According to r2SCAN+rVV10, Cd2ZnSe3 (Cmc21) (remark: doubtful: it includes the strain energy of another functional's geometry) has an E_form of -0.74 eV atom⁻¹.

According to PBEsol+DMFT, Li₂CoSnO₄ (P2/m, no. 10) has a largest screened d-shell local moment in the paramagnetic phase of 2.875 Bohr magnetons and a max. instantaneous d moment of 2.897 Bohr magnetons.

At the HLE17 level, InSbSeTe2 (C2/m) shows a computed smallest direct gap of 0.404 eV.

At the LDA level, Re3S3Se2Te (P3m1) shows a mean density of states in a window of roughly ±0.2 eV centred on E_F of 0.825 states/eV per atom and a largest on-site spin moment of 0.045 Bohr magnetons.

At the HISS level, OII-HfO₂ shows a computed electronic band gap of 5.85 eV. Experimentally, HfO2 (amorphous) has a band gap of 5.7 eV (electron energy loss spectroscopy).

At the HSE06 level, Au2Ag3 (R-3m) (on the lattice of Ni2Ag3) shows a lowest ω_opt(Γ) (< 0 if imaginary) of 44.54 cm-1.

At the PBEsol level, RhTi₃ (Pm3̄m, no. 221) shows an E_form of -0.28 eV atom⁻¹.

According to PBEsol, KIrS₂ (R3m, no. 160) has a lowest ω_opt(Γ) (< 0 if imaginary) of 105.2 cm-1.

At the r2SCAN level, LaZnSi (I-4m2) (remark: doubtful) shows a ρλ product along [001] of 17.30 10⁻¹⁶ Ω m².

According to HSE03, wurtzite SiC has a computed smallest direct gap of 4.846 eV. Experiment gives SiC (3C, F-43m) a smallest direct gap of 6.0 eV (298 K).

According to PBEsol+DMFT, CaNi₄SiP₂ (P4/mmm, no. 123) has a computed electronic band gap of 0.00 eV.

At the LDA level, HfNbPtS6 (P3m1) shows a volume of 18.8 Å³/atom.